| crystal | case | theory | remark | free energy of the pre-reaction complex with respect to the isolated reactants at 25 °C [kJ mol⁻¹] | free energy of the Si–F bond-forming transition state TS1 relative to the isolated reactants at 25 °C [kJ mol⁻¹] | Gibbs free energy of the first intermediate (adduct) relative to the separated reactants at 25 °C [kJ mol⁻¹] | Gibbs free energy of the second transition state (H transfer) relative to the separated reactants at 25 °C [kJ mol⁻¹] | Gibbs energy ΔG of the 2nd intermediate (addition complex) relative to the infinitely separated reactants at 25 °C [kJ mol⁻¹] | ΔG of the product complex vs. separated reactants (25 °C) [kJ mol⁻¹] |
|---|---|---|---|---|---|---|---|---|---|
| aqueous-phase scission of the silicon–oxygen bond in Si(OH)3-OSiH3 (a molecular model for SiO2) by HF | microsolvated by 6 extra waters, 1 mol/L etchant, associative route | ωB97M-V/SMD//B3LYP-D4 | this method missed its lab check | 19.5 | 56.1 | 38.6 | 39.1 | 38.8 | 10.7 |